Computed values

Compound & Functional & Remark & Reaction energy without zero-point or thermal corrections [eV] & Reaction free energy ΔG(T = 200 °C, p_i = 1 bar for each gas) [eV] & Reaction free energy ΔG(T = 300 °C, p_i = 1 bar for each gas) [eV] & Reaction free energy ΔG(T = 400 °C, p_i = 1 bar for each gas) [eV] \\
\hline
ScI₃(g) + 5/2 SiH₂Cl₂(g) -> ScSi(s) + 3/2 SiI₂(g) + 5 HCl(g) & optB88-vdW//rev-vdW-DF2 & this method missed its lab check, putting depositions too far uphill & 6.31 & 4.40 & 4.03 & 3.66 \\